{"compound": "monoclinic Sn₂S₃Se", "space_group": "Cm, #8", "system": "2D sheet, 1L", "method": "DFT (r2SCAN)", "remark": "doubtful", "mean electron effective mass [electron masses]": 0.36}
{"compound": "tetragonal Zr₂Ni₂Sn (100) surface", "space_group": "P4₂/mnm, #136", "system": "t_film = 14.0 Å", "method": "SOGGA", "density of states within about 0.2 eV of the Fermi level [states/eV per atom]": 0.710}
{"compound": "tetragonal Au₃AgIn₅ (100) surface", "space_group": "I-4m2, #119", "system": "t_film = 6.9 Å", "method": "DFT (r2SCAN)", "work function [eV]": 4.25}
{"compound": "LaZn2Al2", "space_group": "I4/mmm", "system": "Hg substituting for Al, 1 in 10", "method": "hybrid DFT (HSE06)", "density of states within about 0.4 eV of the Fermi level [states/eV per atom]": 0.283}